Task: estimate the HSE result for the sodium-lithium pair ($\mathrm{Na_{Mg}}$–$\mathrm{Li_{Mg}}$) in B1 magnesium oxide (charge -1, spin 1/2, about Cs symmetry, nucleus: Na with 6 O at 2.20 to 2.26 Å, part of the defect, 2.26 Å from the atom with the most spin) (remark: HSE06, which gave the structure, may spread the hole too far; the isotropic part lacks core polarization).
Answer: principal ²³Na hyperfine coupling constant (smallest in magnitude) -2.47 MHz, principal component of the sodium-23 hyperfine interaction with the second-largest magnitude -9.97 MHz and ²³Na HFC principal value A$_i$ (largest in magnitude) -10.1 MHz

Task: estimate the HSE06 ΔSCF result for a Si atom (bonded to 1 H at 1.48 Å, 1 O at 1.76 Å and 2 Si at 2.33 to 2.34 Å; bonded to the added H; 0.9 Å into the Si from the interface) at interstitial H (charge +1; 0.1 Å into the amorphous SiO2 from the interface) in a stack of SiO2 on Si(110) (remark: atoms' shifts narrowly missed their lab check; one small model of the interface; atoms move off their sites; the frozen core made Si's shifts 12% too large in test molecules).
Answer: Si 2p BE shift (zero at the mean line inside defect-free Si) 1.80 eV

Task: estimate the harmonic transition-state theory on rev-vdW-DF2 result for the reaction Ti(N(CH3)2)2Cl2* + Si* → Ti(N(CH3)2)2Cl* + SiCl* on Si/Ti-terminated C54-TiSi2(131) (axes a < b < c) (remark: this method missed its lab check on barriers; the saddle has no imaginary mode on a rigid slab; the barrier may be too low, as DFT didn't follow the whole path).
Answer: 200 °C forward rate constant per site at unit coverages, log10(k/s⁻¹) 0.6, 300 °C forward rate constant per site at unit coverages, log10(k/s⁻¹) 3.0, 400 °C forward rate constant per site at unit coverages, log10(k/s⁻¹) 4.7 and log10 of the site-normalized backward rate constant in s⁻¹ at unit coverages, 300 °C 2.6

Task: estimate the G0W0@ωB97X-D3(BJ)//ωB97X-D3(BJ) result for gaseous As(NCO)3 (name: tris(isocyanato)arsine) (remark: not checked against measurements).
Answer: negative of the energy of occupied level 13 relative to vacuum, counted from the highest, degenerate levels grouped 23.1 eV, negative of the energy of occupied level 14 relative to vacuum, counted from the highest, degenerate levels grouped 29.3 eV, negative of the energy of occupied level 15 relative to vacuum, counted from the highest, degenerate levels grouped 29.9 eV and negative of the energy of occupied level 16 relative to vacuum, counted from the highest, degenerate levels grouped 34.6 eV

Q: What does r²SCAN give for an In atom (bonded to 5 O; 3.88 Å from the defect) at an O vacancy with one H 2.9 Å away (charge -1; as H on metal; the missing O was bonded to 2 In, 1 Ga and 1 Zn; the metals nearest to the vacant site are Ga at 1.4 Å, In at 2.0 Å, In at 2.2 Å, Zn at 2.4 Å and Ga at 3.2 Å) in non-crystalline In–Ga–Zn oxide with [In]:[Ga]:[Zn] = 3:1:1 (remark: not checked against measurements; a learned potential made the glass; the structure isn't a minimum in HSE06; it may ionize in a larger cell; metals trap two of the electrons, and in HSE06 such forms are almost never as stable as charge +1; without the cell's charged background, about 0.2 eV higher per unit of positive charge; with the core hole its sign may differ)?
A: The In 1s XPS binding energy shift (initial-state approximation) referenced to the mean of all In sites in the defect-free film is 0.16 eV and the initial-state contribution to the In 1s binding energy shift, referenced to the same atom with no defect present is -0.16 eV.

Q: What does transition-state theory on RPBE//r²SCAN+rVV10 give for the ligand transfer Cl* + Hhfac → hfac* + HCl, which hands hfac to a top La atom (originally bonded to 8 Cl) on LaCl$_3$(10$\bar{1}$0) (1.96 nm² slab cell) (remark: r2SCAN+rVV10 missed its lab check on barriers)?
A: The log10(rate/s⁻¹) per free site, from the gas at 1 Torr and 150 °C is -8.2, the log10(rate/s⁻¹) per free site, from the gas at 1 Torr and 250 °C is -6.6 and the log10(rate/s⁻¹) per free site, from the gas at 1 Torr and 350 °C is -5.5.

Q: What does r²SCAN give for the recoil ejection of SiI from the surface of Si(111), with one H on each top Si atom, then modified (H replaced by I: 2.6 per nm²) (kick along the outward normal to the group SiI as a whole, which has 3 Si-Si bonds to the surface and whose Si lies 2.48 Å below the highest atom, 1.15 nm² cell at 0 K) (remark: this method missed its lab check on differences between elements' cohesive energies)?
A: The neutral SiI removal energy at frozen geometry is 6.32 eV.

Q: What does r²SCAN+rVV10 give for N:Hf$_{0.5}$Zr$_{0.5}$O$_2$ (antipolar Pbca, N on 3.12% of anion sites, compensating V_O on 1.56% of O sites) (in-plane lattice fixed to the polar phase's (111) plane at +2% biaxial strain, most stable orientation of this phase, one Hf$_{16}$Zr$_{16}$O$_{61}$N$_2$ special quasirandom structure)?
A: The mean Hf charge state from Bader partitioning, positive for electron loss is 2.71 e, the mean Zr charge state from Bader partitioning, positive for electron loss is 2.68 e, the mean O charge state from Bader partitioning, positive for electron loss is -1.36 e and the mean N charge state from Bader partitioning, positive for electron loss is -1.71 e.

Q: What does r²SCAN+rVV10 with PBEsol's Born charges and ε∞ give for Ruddlesden-Popper Sr$_4$Ti$_3$O$_{10}$ with 4 Sr replaced by Ba per 2 formula units (lowest arrangement found, stress-free, space group Fmm2, the ideal Ruddlesden-Popper cell's axes a ≤ b, single domain at 0 K and fixed strain) (remark: this method missed its lab check; functionals disagree over twofold along one direction; functionals disagree on whether it's polar; the cell is polar, so this may be a frozen ferroelectric's response)?
A: The lowest eigenvalue of ε(0) is 46.9, the second-largest principal static dielectric constant is 149 and the highest principal value of the static permittivity tensor is 230.

Task: estimate the result of a mean-field microkinetic model on rev-vdW-DF2 (worse than guessing on published processes) for ZrSi$_2$ grown by thermal ALD on Si-terminated ZrSi$_2$(021) (indexed with c < a < b) from ZrI$_4$ and SiH$_3$CH$_3$ in sequence (doses: 10 Pa for 2 s then 100 Pa for 10 s, with 5 s purges) (remark: this model missed its lab check; saturation is unsure, as dense layers rebuild the surface; no growth of ZrSi2, with solid SiC favoured; that may be false, as this functional puts deposition too far uphill).
Answer: net GPC (Si, 100 °C) 0.00 atoms/nm² and net GPC (Zr, 100 °C) 0.00 atoms/nm²

Task: estimate the harmonic transition-state theory on rev-vdW-DF2 result for *NH$_3$ → *NH$_2$ + *H on Ru(0001) predosed with fluorine to 11.8 atoms nm⁻² (slab cell with a surface area of 1.02 nm²) (remark: this method missed its lab check on clean surfaces' barriers; the barrier may be too high, as the path starts above the reactants' lowest state).
Answer: log10 of the rate constant of the forward reaction in s⁻¹ at 200 °C -12.5, log10 of the rate constant of the forward reaction in s⁻¹ at 300 °C -8.1, log10 of the rate constant of the forward reaction in s⁻¹ at 400 °C -5.1, log10 of the site-normalized backward rate constant in s⁻¹ at unit coverages, 300 °C 5.8 and log10 of the reactive sticking coefficient at 300 °C, neglecting site blocking by the layer -6.6

Q: What does r²SCAN+rVV10 give for the reaction Si-CH3 + CH3OH → Si-OCH3 + CH4 of one molecule with one Si-CH3 bond in organosilicate glass (SiCOH) with CH3/Si = 1/3 (Si$_{30}$C$_{10}$O$_{55}$H$_{30}$ model) (at one 1.83 Å bond picked for a low product, with the attacked Si bonded to 3 O and 1 C, and the leaving C to 3 H and 1 Si at angles of 110°, 111° and 112° to the bond, before the molecule comes) (remark: the glass is a bond-switching model)?
A: The Bader charge on the attacked Si atom is 3.15 e and the Bader effective charge of the departing C atom is -0.73 e.

Task: estimate the rev-vdW-DF2//r²SCAN+rVV10 result for the reaction Zn(C2H5)2(g) → ZnC2H5* + C2H5* (dissociative adsorption; ZnC2H5 goes to the Sb atom and C2H5 to the Ga atom) at two bonded surface atoms (bare Ga and bare Sb) on clean GaSb (110) facet (in-plane supercell area 1.58 nm²) (remark: not checked against measurements).
Answer: precursor-state adsorption energy before reaction (negative = bound) -0.64 eV and ΔE$_{rxn}$ from the separated reactants to the product -1.10 eV

Task: estimate the HSE result for the zirconium-calcium pair ($\mathrm{Zr_{Ga}}$–$\mathrm{Ca_{Ga}}$) in monoclinic gallium oxide (lowest formation energy configuration for each q) (remark: the supercell may bias an open shell's anisotropy; not checked against measurements).
Answer: algebraically smallest eigenvalue of P$_{ij}$, the elastic dipole tensor, in the +1 charge state with E$_F$ at the valence-band edge (positive if the crystal expands) 20.6 eV, intermediate principal value of the force dipole tensor (elastic dipole, positive for dilation of the crystal) in the +1 charge state, E$_F$ at the valence band top 25.6 eV and largest principal value of the elastic dipole tensor in charge state +1 with the Fermi level at the VBM (positive for lattice expansion) 28.7 eV

Q: What does ωB97M-V/C-PCM//B3LYP-D4 give for water-induced Ge–O bond scission in aqueous GeH(SiH$_3$)$_2$-OH (a molecular model of SiGe) (+3 explicit H2O, pure H2O, associative) (remark: this method missed its lab check)?
A: The free energy of activation ΔG$_{act}$ (25 °C, max. rise from reactants or any prior minimum) is 107.5 kJ mol⁻¹ and the log10 of the Eyring rate constant per bond (s⁻¹) in pure water at 25 °C is -6.0.

Task: estimate the ωB97M-V/C-PCM//B3LYP-D4 result for Si–N bond rupture upon HF attack on the silicon nitride model compound SiF$_3$-NHSiH$_3$ in aqueous media (with 4 extra explicit water molecules and 1 M etchant, via an associative route) (remark: this method missed its lab check; the change with temperature is unreliable; ωB97M-V's Si-N barriers are far below those from measured etch rates).
Answer: log10 of the Eyring rate constant per bond (s⁻¹) at 80 °C and 1 M etchant 5.2

Q: What does r²SCAN ΔSCF on r²SCAN+rVV10 geometries give for a Cl atom (in Cl2Si; bonded to Si; one of 2 alike) of the adsorbed product of the step SiCl3* → SiCl2* + Cl* (earlier: Si2Cl6 dissociates at its bond to SiCl3; SiCl3 = trichlorosilyl) on bare ($\bar{1}$11) surface of monoclinic ZrO$_2$ (at a coverage of 0.75/nm²) (remark: not checked against measurements; the product may have lower forms)?
A: The E$_B$(Cl 2p3/2) − E$_B$(Cl 2p3/2, Cl bonded to Si in Si$_2$Cl$_6$ gas) is -2.03 eV, the Cl 2p3/2 CLS in the initial-state approximation, relative to Cl bonded to Si in isolated Si$_2$Cl$_6$ molecules is -1.09 eV and the final-state contribution to the Cl 2p3/2 core-level shift relative to Cl bonded to Si in gas-phase Si$_2$Cl$_6$ is -0.94 eV.

Task: estimate the PBE0-D3(BJ) on r²SCAN+rVV10 geometries result for the reaction S-S + HBr → S-Br + H-S of one molecule with one S-S bond in amorphous GeS2 (at one 2.06 Å bond picked as typical, with the attacked S bonded to 2 S, and the leaving S to 1 S and 1 Ge at an angle of 96° to the bond) (remark: a learned potential made the glass).
Answer: computed Γ-point band gap of the cell before the molecule is introduced 3.29 eV, computed Γ–Γ gap of the periodic cell at the reactant-complex geometry 3.27 eV, computed zone-centre energy gap of the cell at the reaction's saddle point 2.62 eV and computed band gap E$_g$ of the simulation cell (Γ point, product) 3.20 eV

Task: estimate the PBE0-D3(BJ)/SMD//B3LYP-D4 result for the Si–H bond-breaking reaction in the aqueous acid hydrolysis of Si(OH)$_3$-H by H$_3$O⁺ (with 3 extra explicit water molecules and 1 M etchant, via an associative route) (remark: this method missed its lab check; in ωB97M-V/SMD it lies below a neighboring minimum, so is no barrier from that side; probably too high, as the hydronium must stay beside the bond).
Answer: activation free energy ΔG‡ from the isolated reactants to TS1 at 25 °C (H transfer with formation of the Si-O bond) 61.6 kJ mol⁻¹

Task: estimate the rev-vdW-DF2//r²SCAN+rVV10 result for the etch step (*Ge)2(*SiH)Ge• + C2F6(g) → (*Ge)2(*SiH)GeF + CF3(CF2)(g) (the dangling bond taking F from C2F6) on Si0.5Ge0.5(100)-(2×1), with one H on each dimer atom (1.22 nm² cell) (remark: not checked against measurements; one random arrangement of the alloy).
Answer: adsorption energy of the pre-reaction complex (negative if exothermic) -0.22 eV, ΔE (separated reactants → separated products) 0.52 eV, reaction energy before product desorption (relative to isolated reactants) 0.27 eV and E$_{des}$ of the gaseous product 0.25 eV

Task: estimate the r²SCAN+rVV10 result for a gadolinium dopant on a zinc site ($\mathrm{Gd_{Zn}}$) in MgZnSe$_2$ (P$\bar{4}$m2, no. 115) (ordered alloy).
Answer: net atomic charge of Gd from Bader analysis, defect charge state +1 1.85 e

Task: estimate the HSE result for a Ga vacancy near the interface of pseudomorphic In0.5Ga0.5As on InP(001) (2.3 Å into the In0.5Ga0.5As from interface 1, at a site bonded to 4 As) (remark: one site in one model; a metastable level; the defect moves or rebonds away from this site; not converged with the cell's size; this method missed its lab check).
Answer: -1/-2 trap level above the In$_{0.5}$Ga$_{0.5}$As valence band edge 0.19 eV, depth of the (-1/-2) level below the In$_{0.5}$Ga$_{0.5}$As conduction band minimum 0.32 eV, -1/-2 trap level above the InP valence band edge 0.66 eV and depth of the (-1/-2) level below the InP conduction band minimum 0.66 eV

Task: estimate the rev-vdW-DF2 result for Al(CH$_3$)$_2$Cl(ads) → Al(CH$_3$)$_2$(ads) + Cl(ads) on Al$_3$Ta(110) (Al termination, Br precoverage 7.2 nm⁻²) (slab cell with a surface area of 1.4 nm²) (remark: the layer has a lower arrangement that the search missed; the surface itself rearranges; counts from the reactant's rearranged layer; may include a further rebuilding of the surface).
Answer: Al-Cl separation at the saddle point for the dissociating bond 3.73 Å, rigid-slab imaginary frequency at the first-order saddle point, given as a positive number 50 cm⁻¹, q$_{Bader}$(ads) at the TS 0.01 e and ΔZPE‡ (forward) -0.01 eV

Task: estimate the r²SCAN+rVV10 on rev-vdW-DF2 geometries result for an ordered monolayer of the carboxylic acid C11H5F17O2 (R-COOH → RCOO* + ½ H2, R = 1H,1H,2H,2H-perfluorodecyl) on bare Ag(111) (3.47 molecules per nm², 1 per cell) (remark: not checked against measurements).
Answer: average reaction energy per adsorbate (uncoated surface and gas as reference, negative = favourable) -1.33 eV and work function of the bare surface 4.51 eV

Task: estimate the rev-vdW-DF2 result for a parallel bilayer of CdI2-type ZnCl2 on GaS in AbbA CaB stacking (sites lettered from the bottom, anions in capitals, strained to a common lattice) (remark: not checked against measurements).
Answer: computed band gap E$_g$ 2.5 eV

Task: estimate the rev-vdW-DF2 result for MoCl$_5$* + Si* → MoCl$_4$* + SiCl* on Mo(321) (5.4 Si/nm² precoverage) (slab cell with a surface area of 1.11 nm²).
Answer: Mo-Cl separation at the saddle point for the dissociating bond 2.53 Å, transition-state Cl–Si distance for the bond being formed 2.57 Å, rigid-slab imaginary frequency at the first-order saddle point, given as a positive number 50 cm⁻¹, q$_{Bader}$(ads) at the TS -1.55 e and ΔZPE‡ (forward) 0.00 eV

Q: What does HSE give for a ruthenium dopant on an aluminum site ($\mathrm{Ru_{Al}}$) in wurtzite aluminum nitride (P6$_3$mc, no. 186) (charge -2, spin 3/2, about C3v symmetry, nucleus: Al with 4 N at 1.82 to 1.93 Å, 2.91 Å from the atom with the most spin, mean of 3 alike)?
A: The e²qQ/h of ²⁷Al is -6.74 MHz, the EFG asymmetry parameter η is 0.62, the Voronoi spin population of the atom is 0.014 electrons, the l = 0 projected spin population in the atom's PAW sphere is 0.001 electrons, the integrated p spin density inside the atomic PAW sphere is 0.001 electrons and the integrated d spin density inside the atomic PAW sphere is 0.002 electrons.

Q: What does PBEsol on r²SCAN geometries give for interstitial Pd in TiSi (Pnma) (remark: not checked against measurements)?
A: The Pd defect formation energy (reference: elemental bulk Pd) is 3.05 eV.

Task: estimate the r²SCAN on r²SCAN+rVV10 geometries result for a C atom (in a molecule with no bond to the surface; bonded to 3 F and C; one of 2 alike) of intact adsorbed hexafluoroacetylacetone (enol) on amorphous Si$_3$N$_4$ bearing 4.3 NH$_2$ groups and 4.3 NH groups per square nanometer (at a coverage of 0.86/nm²) (remark: one small patch, and a learned potential made the glass; the surface is metastable, as it has a lower form; at best metastable, as a reacted form is lower; less sure, as electrons probably drifted into a level that the hole pulls down).
Answer: final-state partial charge on C from Bader analysis, including the charge of the core hole 0.88 e and ΔN$_{Bader}$ of the adsorbate (core-hole state minus ground state, overestimates charge transfer) 0.32

Task: estimate the r²SCAN result for a Zn atom (bonded to 5 O at 1.89 to 2.27 Å) in non-crystalline In-Zn oxide of metal composition In:Zn = 2:1 (defect-free, melt-quenched sample 6) (remark: such values missed their lab check; a learned potential made the glass).
Answer: C_Q(⁶⁷Zn) -28.0 MHz and EFG asymmetry parameter η 0.39

Task: estimate the PBEsol ΔSCF on HSE06 geometries result for an O atom (bonded to 2 Hf at 2.04 to 2.21 Å and 1 Zr at 2.06 Å; 5.1 Å from the defect's centre; 2.8 Å into the amorphous Hf0.5Zr0.5O2 from the interface) at an O vacancy (charge -2; 5.6 Å into the amorphous Hf0.5Zr0.5O2 from the interface) in a stack of amorphous SiO$_2$ capped with amorphous Hf$_{0.5}$Zr$_{0.5}$O$_2$ (remark: atoms' shifts narrowly missed their lab check; one small model of the interface; includes a wider rearrangement of the stack).
Answer: change in the same atom's O 1s binding energy on introducing the defect -0.21 eV, initial-state contribution to the O 1s core-level shift relative to the same atom without the defect -0.19 eV and final-state (screening) contribution to the O 1s binding energy shift relative to the same atom in the defect-free structure -0.02 eV

Q: What does r²SCAN give for an O atom (bonded to 1 In and 2 Zn; 1.99 Å from the defect) at interstitial H (charge -1; as a hydroxyl; nearest metals Zn at 2.4 Å, Zn at 2.9 Å, In at 2.9 Å, Zn at 2.9 Å and In at 3.0 Å) in non-crystalline In-Zn oxide of metal composition In:Zn = 1:3 (remark: such values missed their lab check; a learned potential made the glass; it may ionize in a larger cell; metals trap two of the electrons, and in HSE06 such forms are almost never as stable as charge +1; includes a lasting rearrangement of the glass)?
A: The ¹⁷O QCC (C_Q) is 3.94 MHz and the EFG asymmetry parameter η is 0.67.